DFT results

Task: estimate the DD-PBE0 on HSE06 geometries result for interstitial Ir in diamond cubic Si (space group Fd-3m) (charge 0, spin 1/2, about Cs symmetry, nucleus: Si with 1 Ir at 2.33 Å and 4 Si at 2.33 to 2.60 Å, with the most spin).
Answer: site spin magnetisation (Voronoi-cell integration) 0.175 electrons

Task: estimate the r2SCAN on HSE06 geometries result for the carbon–hydrogen complex (C_N–Hᵢ) in beta-silicon nitride (charge -1, spin 1/2, on the N site with 3 Si at a mean 1.74 Å, about Cs symmetry, nucleus: Si with 4 N at 1.70 to 1.73 Å, 3.12 Å from the atom with the most spin) (remark: this charge is never the stable one).
Answer: site spin magnetisation (Voronoi-cell integration) 0.033 electrons

Q: What does PBEsol on HSE06 geometries give for the hydrogen–hydrogen complex (Hᵢ–Hᵢ) in polar orthorhombic hafnia (space group Pca2₁) (charge +1, spin 1/2, about C1 symmetry, nucleus: Hf with 7 O at 2.03 to 2.27 Å, 4.65 Å from the atom with the most spin) (remark: this charge is never the stable one; the electron may be partly the host's own)?
A: The site spin magnetisation (Voronoi-cell integration) is 0.009 electrons.

Q: What does PBEsol on HSE06 geometries give for the carbon–copper complex (C_O–Cuᵢ) in alpha-quartz silica (space group P3₂21) (charge 0, spin 1/2, about C1 symmetry, nucleus: Si with 3 O at 1.63 to 1.65 Å and 1 C at 1.76 Å, 1.76 Å from the atom with the most spin, mean of 2 alike)?
A: The site spin magnetisation (Voronoi-cell integration) is 0.027 electrons.

Q: What does DD-PBE0 on HSE06 geometries give for the carbon–vacancy complex (C_Si–Vac_Si) in 4H-silicon carbide (4H polytype, charge -1, spin 3/2, on the hexagonal site of Si and the quasi-cubic site of Si, about Cs symmetry, nucleus: Si with 4 C at 1.82 to 1.90 Å, 3.79 Å from the atom with the most spin, mean of 2 alike)?
A: The site spin magnetisation (Voronoi-cell integration) is 0.007 electrons.

Task: estimate the r2SCAN on HSE06 geometries result for the aluminum–vacancy complex (Al_Si–Vac_N) in sinoite (disilicon dinitride oxide) (charge +1, spin 1/2, about C1 symmetry, nucleus: Si with 1 O at 1.59 Å and 2 N at 1.69 Å, 3.12 Å from the atom with the most spin) (remark: this charge is never the stable one; not fully relaxed).
Answer: site spin magnetisation (Voronoi-cell integration) 0.269 electrons

Task: estimate the r2SCAN on HSE06 geometries result for the tungsten–vacancy complex (W_In–Vac_In) in InGaZnO₄ (IGZO) (space group P2/m) (Ga and Zn ordered in rows, charge +2, spin 1, on the In site with 6 O at a mean 2.19 Å and the In site with 6 O at a mean 2.19 Å, about C2 symmetry, nucleus: O with 2 Ga at 1.87 to 2.20 Å and 2 Zn at 1.97 Å, 2.94 Å from the atom with the most spin, mean of 2 alike).
Answer: site spin magnetisation (Voronoi-cell integration) 0.054 electrons

Task: estimate the hybrid DFT (HSE06) result for phosphorus substituting for aluminum (P_Al) in wurtzite aluminum nitride (charge -1, spin 1/2, about Cs symmetry, nucleus: P with 2 N at 1.77 Å, part of the defect and with the most spin) (remark: this charge is never the stable one).
Answer: site spin magnetisation (Voronoi-cell integration) 0.502 electrons, local s-channel spin population (PAW-sphere projection) 0.028 electrons, p-orbital spin population in the atom's PAW sphere 0.300 electrons and integrated d spin density inside the atomic PAW sphere 0.010 electrons

Q: What does DD-PBE0 on HSE06 geometries give for the vacancy–fluorine complex (Vac_Ge–Fᵢ) in zinc-blende SiGe (an ordered alloy, charge -1, spin 1, about Cs symmetry, nucleus: Si with 4 Ge at 2.40 to 2.42 Å, 2.42 Å from the atom with the most spin, mean of 2 alike, the lower in isotropic coupling's size of 2 such)?
A: The site spin magnetisation (Voronoi-cell integration) is 0.053 electrons.

Q: What does DD-PBE0 on HSE06 geometries give for interstitial oxygen (Oᵢ) in cubic yttria (charge -1, spin 1/2, about C1 symmetry, nucleus: Y with 7 O at 2.26 to 2.38 Å, 2.26 Å from the atom with the most spin, mean of 2 alike) (remark: this charge is never the stable one)?
A: The site spin magnetisation (Voronoi-cell integration) is -0.007 electrons.

Task: estimate the DD-PBE0 on HSE06 geometries result for fluorine substituting for oxygen (F_O) in hexagonal lanthana (space group P3̄m1) (charge 0, spin 1/2, on the O site with 6 La at a mean 2.73 Å, about C3v symmetry, nucleus: La with 7 O at 2.35 to 2.73 Å, 3.88 Å from the atom with the most spin, mean of 3 alike) (remark: this charge is never the stable one; the defect's images may have set the spin's place).
Answer: site spin magnetisation (Voronoi-cell integration) 0.001 electrons